Computed values

r2SCAN run on VRuB2 (#26) (remark: the magnetic order is undecided) finished: magnetic moment per atom = 0.00 μB per atom
r2SCAN run on HfSi2O6 (Pbcn) finished: density = 4.86 g/cc, crystal binding energy relative to isolated atoms = 6.89 eV/atom
AMSET without the carriers' screening of phonons (r²SCAN's bands fitted to HSE06's, with spin-orbit coupling) run on half-Heusler LuPdSb, temperature: 300, bands: hse06, carriers: holes, doping: 19 finished: thermoelectric power from AMSET for 10¹⁹ holes/cm³ at 300 K = 179 μV/K, peak thermoelectric power factor (PF) for holes calculated with AMSET at 300 K = 25.3 μW/(cm K²), doping-optimised p-type AMSET power factor along the most favourable axis at 300 K = 25.3 μW/(cm K²), AMSET peak σS² along the most favorable axis divided by σS² along the least favorable axis at equal p-type doping and 300 K = 1.0, peak p-type ZT at 300 K with an assumed lattice thermal conductivity = 0.51
Boltzmann equation in r²SCAN run on LaIn3S6 (#11) finished: ratio of coherence conductivity κc to total lattice thermal conductivity κL at 300 K (BTE with the r2SCAN functional) = 22.00 %, ratio of largest to smallest principal lattice thermal conductivity at 300 K from the phonon Boltzmann equation at the r²SCAN level = 2.16, worst-direction phonon thermal conductivity kph at 300 K (Boltzmann transport, r2SCAN) = 0.83 W m⁻¹ K⁻¹, r2SCAN Boltzmann-equation mean phonon linewidth relative to frequency at 300 K = 4.20 %, average lattice thermal conductivity at 300 K from the Boltzmann transport equation with r2SCAN = 1.29 W m⁻¹ K⁻¹
derived from AMSET without the carriers' screening of phonons (r²SCAN's bands fitted to HSE06's, with spin-orbit coupling), and from the phonons' Boltzmann equation (r²SCAN+rVV10) run on SiTe2 (#14), temperature: 300 finished: maximum n-type thermoelectric figure of merit at 900 K (κL scaled from 300 K) = 1.54
HSE06 run on K2TiMoN4 (#29) finished: theoretical Eg (direct) = 2.70 eV, density = 3.36 g/cc, energy above the lowest-energy combination of other phases = -14 meV per atom
HSE06+D3 run on Ti3GeO8 (#115) finished: magnetic moment per atom = 0.00 μB per atom
AMSET without the carriers' screening of phonons (r²SCAN's bands fitted to HSE06's, with spin-orbit coupling) run on CdZnSeS (#160) finished: μh (AMSET, 600 K) = 13 cm2/V·s, peak thermoelectric power factor (PF) for holes calculated with AMSET at 600 K = 5.1 μW/(cm K²), thermoelectric power from AMSET for 10¹⁹ holes/cm³ at 600 K = 356 μV/K, peak p-type ZT at 600 K with an assumed lattice thermal conductivity = 0.24, second-best-axis μp at 600 K computed with AMSET = 18 cm2/V·s, inverse hole lifetime due to polar phonons in the impurity-free crystal at 600 K = 179.7 per ps
r2SCAN run on Co3BeSi4 (R-3m) finished: E_f = -0.39 eV/atom
r2SCAN run on GaO (#58) finished: theoretical VBM–CBM gap = 2.27 eV
r2SCAN run on CuPdTe (#62) finished: magnetic moment per atom = 0.00 μB per atom
r2SCAN run on NbO(PO4) (#9) finished: density = 3.76 g/cc, energy above the lowest-energy combination of other phases = 11 meV per atom, crystal binding energy relative to isolated atoms = 6.11 eV/atom